{"compound": "La3As2P", "space_group": "P-3m1", "method": "HSEsol", "remark": "without LO-TO splitting", "highest zone-center phonon frequency [cm-1]": 257}
{"compound": "NiAuIn4", "space_group": "P4/mmm", "method": "r2SCAN", "remark": "doubtful: the cell and its end members may not have kept one structure", "energy of mixing from AuIn2 and NiIn2 in the Fm-3m structure [meV/atom]": 0.891}
{"compound": "Ga3AlP2As2", "space_group": "P3m1", "method": "HSE06", "theoretical smallest direct gap [eV]": 1.832}
{"compound": "Zn2Ge", "space_group": "Fm-3m", "method": "HSE06", "volume [Å³/atom]": 18.2}
{"compound": "VCo", "space_group": "Pm-3m", "method": "PBEsol", "density of states within about 0.2 eV of the Fermi level [states/eV per atom]": 1.128, "mean Fermi velocity [10⁵ m/s]": 2.554, "spin polarisation near the Fermi level [%]": 64.82, "largest spin moment on one atom [μB]": 1.256}
{"compound": "CdBe3SeTe3", "space_group": "Amm2", "method": "PBEsol", "formation energy [eV/atom]": -0.39}
{"compound": "Ba2RuAlO6", "space_group": "Fm-3m", "system": "+3% [110]/[001] shear strain", "method": "PBEsol", "remark": "not the ground state; without LO-TO splitting", "highest zone-center phonon frequency [cm-1]": 722}
{"compound": "BaIrNiAu", "space_group": "R3m", "method": "r2SCAN", "formation energy [eV/atom]": -0.17}
{"compound": "Ni2AgAu", "space_group": "P2/m", "method": "LDA", "net magnetic moment [μB/atom]": 0.13}
{"compound": "Zn2Be3Te5", "space_group": "I-4m2", "method": "B3PW91", "theoretical smallest direct gap [eV]": 3.116}
{"compound": "In2AlGaS2TeSe", "space_group": "Pm", "method": "PBEsol", "mean electronic relative permittivity": 11.36, "long-wavelength refractive index (mean over directions)": 3.371}
{"compound": "silver(I) hexafluoroantimonate (AgSbF6)", "space_group": "R-3", "method": "PBEsol+D3(BJ)", "lowest optical phonon at the zone centre (negative if imaginary) [cm⁻¹]": 74.53}